First-principles data

LiH₉C₅O₂ (P2₁/c, #14); r²SCAN+rVV10; bulk modulus 13 GPa
GaScO₃ (C2/m, #12), neutral V(O); HSE06 hybrid DFT; change of the net moment by a vacancy 0.00 μB
Ti₄ZrN₆ (Cmcm, #63); DFT (PBEsol); energy of formation -1.8 eV/atom
Hf₃ScN₄ (Pm-3m, #221); r2SCAN meta-GGA; energy of formation -2.0 eV/atom
GaBaGe(11-20) slab (P6₃/mmc, #194); r2SCAN meta-GGA; work function 3.2 eV
YNaI₄ (P2/c, #13); HSE06 hybrid DFT; calculated least direct gap 3.99 eV
VCoP (Pnma), (210) surface; r2SCAN meta-GGA; adsorption energy of whole NH3 in r2SCAN -1.16 eV
Ga₃Nb₂Hf₃ (P6₃/mcm, #193); r²SCAN, Reuss's bound at 300 K; Reuss bulk modulus at 300 K by r2SCAN 142.1 GPa
SnGa₂MgN₄ (I-4, #82); r2SCAN meta-GGA; volume 13 Å³/atom
Pt₄Fe₅ (I4/mmm, #139); r2SCAN meta-GGA; net moment 1.9 μB/atom
NiRh2F9 (P321); r2SCAN meta-GGA; shear modulus 34 GPa; Young's modulus 81 GPa
HfRhSr₂O₆ (C2/m, #12); r2SCAN meta-GGA; net moment 0.1 μB/atom